Calculated properties

r2SCAN ΔSCF on r2SCAN+rVV10 geometries predicts that a surface Ru atom (bonded to O and 9 Ru, and to N of the adsorbate; 1.1 Å below the adsorbate-free surface's top heavy atom; one of 2 alike) beside intact adsorbed benzotriazole on (2×2)-O_hcp/Ru(0001) at θ_O = 0.25 (coverage 0.99 per nm²) (remark: its lab check passed, but had no case like this) has a core-level Ru 3d5/2 binding energy (from the Fermi level, calibrated to one measured line) of 280.07 eV, a core-level Ru 3d5/2 binding-energy shift (relative to the substrate's own line) of 0.08 eV, an initial-state part of the Ru 3d5/2 shift (relative to the substrate's own line) of 0.15 eV and a final-state (screening) part of the Ru 3d5/2 shift (relative to the substrate's own line) of -0.07 eV.